DFT results

gaseous WF5(SH)⁻, doublet, anion of: pentafluoro(sulfanyl)tungsten / ωB97X-D3(BJ) / largest F–W–S bond angle: 180 °
gaseous WF5(SMe), name: pentafluoro(methanethiolato)tungsten / ωB97X-D3(BJ) / largest F–W–S bond angle: 175 °